Computed values

When Cu2ZnCdGa2S6 [No. 1] (under biaxial strain of +2.4% in the (001) plane, other dimensions fixed) is calculated with GGA-PBEsol (remark: doubtful: the gap is so narrow that the bands may be inverted), the hole mass (harmonic mean over directions) is 0.255 m_e.

We ran WC on Y2SnTe4 [No. 1] (ordered P1 structure) and found that its hole mass (harmonic mean over directions) is 0.799 m_e.